Calculated properties

- PtO2 (Pnma): r2SCAN density 10.68 g/cm³, energy above competing phases 41 meV/atom, cohesive energy 4.37 eV/atom; vs observed: PtO2 (P-3m1): density = 10.2 g/cm³